Computed values

r2SCAN run on tetragonal ZrTaNb in I4mm finished: D(E_F) = 1.25 per eV per atom
r2SCAN run on monoclinic Sr2PdPt2 in C2/c finished: D(E_F) = 0.34 per eV per atom
r2SCAN+rVV10 run on orthorhombic LaBi2Sb2 in Cmcm finished: D(E_F) = 0.37 per eV per atom
r2SCAN run on rhombohedral PrMo6Se8 in R-3 finished: D(E_F) = 0.56 per eV per atom
r2SCAN run on Sr2Pd4GeAs3 in P-4m2 finished: D(E_F) = 0.55 per eV per atom
r2SCAN run on rhombohedral Ca3AuZn8 in R3m finished: D(E_F) = 0.37 per eV per atom
r2SCAN run on rhombohedral RhSe in R3m finished: D(E_F) = 0.47 per eV per atom
r2SCAN run on hexagonal Sr2NiZn2P3 in P6_3/mmc finished: D(E_F) = 0.27 per eV per atom